r²SCAN+rVV10 run on VNi3P3 (space group Pnma) finished: formation enthalpy = -0.60 eV per atom
r²SCAN run on SrSc2IrO6 (space group Pnma, No. 62) finished: formation enthalpy = -2.76 eV per atom
r²SCAN run on MnFe11B6 (space group Fmm2, No. 42) finished: maximum magnetic moment on an individual atom = 2.61 Bohr magnetons, spontaneous magnetization = 1.99 T, abs(P(E_F)) = 43 %, energy advantage of parallel spin alignment over the best alternative arrangement = 121 meV per magnetic atom
r²SCAN run on NaPdZn (space group Imma, No. 74) finished: formation enthalpy = -0.34 eV per atom
r²SCAN+rVV10 run on In3NbS6 (space group P1) finished: formation enthalpy = -0.90 eV per atom
r²SCAN run on Sc2CrMoN5 (space group P-1, No. 2) finished: volume = 11.3 Å³ per atom
r²SCAN+U run on Ti15VO24 (space group P1, No. 1) (remark: the magnetic order is undecided) finished: maximum magnetic moment on an individual atom = 2.04 Bohr magnetons, spontaneous magnetization = 0.00 T, energy advantage of parallel spin alignment over the best alternative arrangement = -5 meV per magnetic atom
r²SCAN+rVV10 run on MnTiTe2 (space group Pmna, No. 53) finished: net spin moment = 0.00 μB/atom